Calculated properties

Compound	Symmetry	Case	Theory	Remark	Result
AgTaO3	P4/mbm	-	HSE06	-	calculated band gap 3.19 eV
NpAsS	P4/nmm	(100) face, 5.7 Å thick	PBEsol	-	density of states within about 0.2 eV of the Fermi level 2.135 states/eV per atom; spin polarisation near the Fermi level 95.63 %; largest spin moment on one atom 3.213 μB
titanium molybdenum selenide (Ti11MoSe16)	Pm	-	r2SCAN	-	density of states within about 0.4 eV of the Fermi level 0.593 states/eV per atom
tungsten molybdenum sulfide (WMo2S6)	Cm	two-dimensional (2D) nanosheet, 1-layer slab	LDA	-	mean electron mass 0.40 electron masses
Si2C3	Cm	-	vdW-DF3-opt1	-	calculated widest gap near the Fermi level 0.646 eV; calculated gap between filled and empty levels 0.646 eV
InGeTe3	P21/m	(010) surface, 10.6 Å film	PBEsol	-	work function 5.04 eV
B20 CoSi	P213	Be substituting for Co, 1 in 16	r2SCAN	-	substitution energy 1.75 eV
LaCu2SbO2SSe	Imm2	-	HSE06	-	calculated band gap 2.30 eV
cesium iron gallium fluoride (CsFeGaF6)	P312	(11-20) face, 10.8 Å thick	PBEsol+DMFT	-	largest lasting moment of a d shell in the paramagnet 3.926 μB; largest instantaneous moment of a d shell 3.935 μB
ruthenium niobium oxide (RuNbO4)	I4_1md	-	PBEsol	doubtful	bulk modulus 255 GPa
Mg3Zn4Cd2Se9	Cm	-	PET-MAD-S 1.6 (machine-learned potential)	-	volume 25.2 Å³ per atom
cadmium zinc selenide (Cd2ZnSe3)	P31m	(10-10) face, 18.8 Å thick	r2SCAN+D4	-	electron affinity 4.29 eV
ordered ZrIn0.5Al0.5	I-4m2	vanadium substituting for Zr (site 1 of 2), 1 out of 18	HSE06	-	substitution energy 1.39 eV
intermetallic Pd5Cu4	I4/mmm	(110) face, 17.0 Å thick	PET-OMat-S (machine-learned potential)	-	surface energy 1.50 J/m²
Zn2CaTeO6	R3	F substituting for O (F_O) (site 1 of 2), 1 out of 24	r2SCAN	-	net spin moment of the cell 1 μB; largest spin moment on one atom 0.192 μB
Pt2TaSSe5	Cm	two-dimensional (2D) nanosheet, 1-layer slab	LDA	doubtful	work function 4.65 eV